Simulation summary

[r2SCAN+rVV10] ordered BaTe0.5Se0.5 [R-3m], neutral Se monovacancy (V_Se), at the Se-rich extreme: formation energy = 4.98 eV
[r²SCAN] Mn10Si9BN20 [I-4], neutral N monovacancy (V_N): change of the net moment by a vacancy = 0.11 μB
[r2SCAN+rVV10] Be7AlAsTe7 [Pmm2]: formation energy = -0.47 eV per atom
[r²SCAN] (0001) Sn2MoLu3La3 surface [P-62m]: surface energy = 1.08 J/m²
[r2SCAN+U] (11-20) 2H delafossite CoCuO2 surface, NSP calculation: surface energy = 1.84 J/m²
[r²SCAN] HfN2 [Pa-3]: magnetic moment = 0.00 μB per atom
[r2SCAN+rVV10] ZnPtBa2 [R3m]: formation energy = -0.58 eV per atom
[r²SCAN] InGaTa4Te4 [C2/m] (remark: metallic, and in good metals electrons carry most of the heat): Debye mean of the sound speeds = 1.32 km/s, highest sound speed in any direction = 4.66 km/s, lowest sound speed in any direction = 0.84 km/s, acoustic impedance of a polycrystal = 21.5 MRayl, least lattice thermal conductivity at 300 K by Cahill's model = 0.32 W/(m K)
[r²SCAN] Bi2InHf4N2 [P63/mmc]: magnetic moment = 0.00 μB per atom
[r²SCAN] Y2Ir5B2 [R-3m]: magnetic moment = 0.00 μB per atom
[r2SCAN+rVV10] Rb2P3 [Fmmm]: formation energy = -0.56 eV per atom
[G0W0 from r2SCAN (with r2SCAN's spin-orbit coupling added)] BeHgTe2 [Pna21]: calculated least direct gap by G0W0 with spin-orbit coupling = 1.87 eV, calculated excess of the least direct gap over the band gap by G0W0 with spin-orbit coupling = 0.00 eV